DFT results

## tetragonal LaOsPH [P4/nmm]
r²SCAN results
density: 9.04 g/cm³
cohesive energy: 5.37 eV/atom
states at Fermi level: 0.43 per eV per atom

## hexagonal UHf2ZrN4 [P-6m2]
r²SCAN results
density: 12.28 g/cm³
cohesive energy: 7.23 eV/atom
states at Fermi level: 0.337 per eV per atom

## rhombohedral Mn2GeRuO6 [R3], transition: Curie
r2SCAN linear response, Monte Carlo results
Curie temperature by linear response: 374 K

## orthorhombic V2O3F [Amm2]
r2SCAN+U fit to orders, mean field results
mean-field Curie temperature by the fit to orders: 320 K

## rhombohedral TlVF6 [R-3]
an optimally tuned hybrid (PBE-based, with a spin-orbit correction) results
calculated excess of the least direct gap over the band gap, by the optimally tuned hybrid: 0.00 eV

## tetragonal Ta4CoBe [P4/mcc]
r²SCAN results
energy of formation: -0.16 eV per atom

## rhombohedral ammonium chloride (NH4Cl) [R3m]
PBE results
energy of formation: -0.61 eV per atom
experimental value: NH4Cl (solid, Pm-3m): formation enthalpy = -315 kJ/mol (298 K)

## GaSBr [P63]
PBE results
energy of formation: -0.78 eV per atom

## orthorhombic CsCuNi2S4 [Cmmm]
r²SCAN results
energy of formation: -0.65 eV per atom

## monoclinic Pb3(CO3)2F2 [C2]
r2SCAN+rVV10 results
density: 7.00 g/cm³
energy above competing phases: 31 meV/atom
cohesive energy: 5.10 eV/atom

## monoclinic lithium nickelate (LiNiO2) [C2/m]
r²SCAN results
remark: the magnetic order is undecided
largest atomic moment: 0.82 μB
magnetisation: 0.35 T
lead of parallel spins over the best other order: 1 meV per magnetic atom

## cubic LuAl [Pm-3m]
r²SCAN results
energy of formation: -0.41 eV per atom

## cubic CaTiH3 [Pm-3m]
PBE results
calculated least direct gap: 0.72 eV

## orthorhombic Ta3B4 [Immm]
r²SCAN results
density: 13.49 g/cm³
energy above competing phases: -6 meV/atom
cohesive energy: 7.77 eV/atom
states at Fermi level: 0.24 per eV per atom
experimental value: density = 13.6 g/cm³ (δ, orthorhombic, theoretical density)

## orthorhombic MoMn2Al2Si4 [C222]
r²SCAN results
volume: 12.5 Å³ per atom

## orthorhombic BaEr3O4N [Cmc21]
PBE results
energy of formation: -2.93 eV per atom

## Ag2HgI4 [I-4], gap: HSE06, wavelength: 450, thickness: 500
r2SCAN+rVV10 with independent particles and HSE06's gap results
spread of the onset of absorption between polarisations: 0.06 eV
absorption coefficient at 450 nm: 7.17 per μm
limiting solar efficiency of a film 500 nm thick: 17.4 %
electronic permittivity by independent particles: 5.18

## NiMnSc2O6 [P21/c]
r2SCAN+U results
volume: 9.9 Å³ per atom

## triclinic MnAl3O6 [P1]
r2SCAN+U results
volume: 8.9 Å³ per atom

## hexagonal V4BeGeC2 [P-6m2]
r²SCAN results
shear modulus: 123 GPa
Young's modulus: 300 GPa

## BiScSe3 [Pnma]
r2SCAN+rVV10 results
net moment: 0.00 μB per atom

## hexagonal U2Si [P6/mmm]
r²SCAN results
net moment: 0.00 μB per atom

## La2Pt2H [Amm2], no spin
r²SCAN results
energy of formation: -1.04 eV per atom

## tetragonal Gd2Au2In [P4/mbm]
r²SCAN results
largest atomic moment: 7.11 μB
magnetisation: 1.44 T
size of the spin polarisation at Fermi level: 19 %